Within SevenNet-l3i5 (machine-learned potential), Lu in P63/mmc (-0.75% uniaxial strain along [11-20]) is found to have a lowest zone-center optical phonon frequency (negative if imaginary) of 55.16 cm⁻¹.